Computed values

Crystal & Space group & Theory & Remark & Result \\
\hline
Sc6P5S & C2/m, no. 12 & DFT (r2SCAN) & metallic, and in good metals electrons carry most of the heat & bulk-to-shear modulus ratio 1.40; longitudinal speed of sound 7.71 km s⁻¹; sound velocity v_T (shear mode) 4.66 km s⁻¹; mean acoustic wave velocity 5.16 km s⁻¹; Θ_D 579 K; minimum phonon thermal conductivity 1.3 W/m-K \\
Mg3PdGa2Al3 & P-62m, no. 189 & DFT (r2SCAN) & - & minimum palladium–aluminum bond distance d_min 2.59 angstrom; minimum gallium–aluminum bond distance d_min 2.63 angstrom; minimum magnesium–palladium bond distance d_min 2.74 angstrom \\